Computed values

We ran r²SCAN on a neutral Sr vacancy (8-fold site) in Sr3IrO6 (P21/c) (40-atom cell) (remark: not the ground state) and found that its total spin magnetic moment of the cell is 10 μ_B and its max. atomic spin moment m_s is 1.295 μ_B.
When the point defect Cd_Au in NbAu3Te4 (P-43m, #215) (1/12 substitution) is calculated with r²SCAN, the total spin magnetic moment of the cell is 1 μ_B and the max. atomic spin moment m_s is 0.406 μ_B.
When B substituting for C in FeAg3C6N6 (P-31m) (1 in 12) is calculated with HSE06, the total spin magnetic moment of the cell is 1 μ_B and the max. atomic spin moment m_s is 0.974 μ_B.
When the point defect Vac_Cs⁰ in MnCsCl3 (Pm-3m, #221) (periodic cell with 40 atoms) is calculated with r²SCAN (remark: doubtful), the total spin magnetic moment of the cell is 0.001 μ_B and the max. atomic spin moment m_s is 4.383 μ_B.